{"formula": "GeS5SeSn2", "sg": "P3m1", "xc": "HSE06+D3(BJ)", "calculated E_g^dir [eV]": 1.631, "directional harmonic mean hole mass ⟨1/m_h*⟩⁻¹ [m₀]": 0.664}
{"formula": "FRbSe2Sn", "sg": "P2_1/m", "xc": "r2SCAN", "calculated E_g^dir [eV]": 1.483}